{"formula": "SnGe5Pb2", "sg": "Cmm2", "xc": "rVV10", "density of states within about 0.2 eV of the Fermi level [states/eV per atom]": 0.206}